GGA-PBEsol gives trigonal ordered ZnS$_{0.5}$Se$_{0.5}$ (P3m1) ((0001) in-plane biaxial strain of +3%) a calculated band gap of 1.35 eV.